Computed values

compound; space group; functional; calculated band gap [eV]
AlMn2Pb; No. 123; HSE06; 0.00
AuCsSe2Zn; No. 67; PBEsol; 1.65
BiO6Pb2Sc; No. 148; HSE12; 3.21
Al2CuIS3; No. 8; HSE06; 2.80